Calculated properties

At the PBEsol+DMFT level, the (10-10) surface of trigonal Sc3Ir2Co [P-3m1] (7.7-Å-thick slab) shows a max. long-lived d moment (PM state) of 0.640 μB, a largest instantaneous d-electron local moment of 1.504 μB and a quasi-particle mass in units of the bare band mass of 1.399. According to DFT (LDA), a (100) film of CaMgBi (about 9 Å thick (on the ordered crystal's own axes), with La for the outermost Ca) has a work function of 3.4 eV.